DFT results

1. low-density a-InGaZnO₄ model with ρ = 5.53 g·cm⁻³, In atom (bonded to 6 O at 2.05 to 2.46 Å), sample 6, generated by quenching, no defect introduced: HSE06 on r2SCAN geometries (remark: such values missed their lab check, which had only other elements; a learned potential made the glass) ¹¹⁵In quadrupole coupling C_Q (eQV_zz/h) 180 MHz